Calculated properties

| Compound | Symmetry | Functional | Formation energy [eV/atom] | observed |
|---|---|---|---|---|
| Rh2In9 | P21/c | r2SCAN meta-GGA | -0.29 | - |
| Y3Zn9Al2 | Immm | r2SCAN meta-GGA | -0.41 | - |
| tellurium trioxide | P6_322 | r2SCAN meta-GGA | -0.86 | TeO3 (R-3c): formation enthalpy = -352 kJ/mol, or -0.911 eV/atom |
| Sc4Sb2AsP | P2/m | r2SCAN meta-GGA | -1.35 | - |
| CsRb2KV2O7 | C2/m | r2SCAN meta-GGA | -2.45 | - |
| HfVGaN | P-3m1 | r2SCAN meta-GGA | -1.00 | - |
| Ti3Ga5 | Cmcm | r2SCAN meta-GGA | -0.45 | - |
| Mg2CdPuO6 | R3 | r2SCAN meta-GGA | -2.47 | - |
| K3TiBr6 | P2_1/c | r2SCAN+U+rVV10 | -1.77 | - |
| Sr2SI2 | R-3m | r2SCAN+rVV10 | -2.12 | - |
| half-Heusler VCoSn | - | r2SCAN meta-GGA | -0.09 | - |
| CaPt2Al2 | I4/mmm | r2SCAN meta-GGA | -1.11 | - |
| RaLa2MnS5 | I4/mcm | r2SCAN+rVV10 | -2.23 | - |
| Ba3CdPtO6 | R-3c | r2SCAN meta-GGA | -2.15 | - |
| C10H8N6 | P21/c | r2SCAN+rVV10 | 0.09 | - |
| Rb2LiTiBr6 | C2/m | r2SCAN+U+rVV10 | -1.76 | - |
| BaSrMg2 | P4/mmm | r2SCAN meta-GGA | -0.05 | - |
| HfTa2B6 | P6/mmm | r2SCAN meta-GGA | -0.81 | - |
| Rb2MgZnP2 | Ibam | r2SCAN+rVV10 | -0.65 | - |
| Fe23O25 | P-1 | r2SCAN+U | -1.46 | - |
| Sc4Mg3 | I4/mmm | r2SCAN meta-GGA | -0.04 | - |
| La3SiBr3 | I4_132 | r2SCAN+rVV10 | -1.71 | - |
| Cu2MnGeTe2S2 | Fmm2 | r2SCAN meta-GGA | -0.37 | - |
| CuC4N10H10Br2 | P-1 | r2SCAN+rVV10 | -0.07 | - |
| C2H5LiO2 | Pbca | r2SCAN+rVV10 | -0.74 | - |
| NiAgSb6 | C2/m | r2SCAN+rVV10 | 0.01 | - |
| Sn3BrF5 | P2_1/c | r2SCAN meta-GGA | -2.15 | - |
| La2Rh2Pd4B | P4/mmm | r2SCAN meta-GGA | -0.81 | - |
| La4Ag3O4S4 | I-42m | r2SCAN meta-GGA | -2.31 | - |
| La3AlO | Pm-3m | r2SCAN+rVV10 | -1.49 | - |
| PdPt14Zn | Amm2 | r2SCAN meta-GGA | -0.07 | - |
| Li7USe6 | R3 | r2SCAN meta-GGA | -1.41 | - |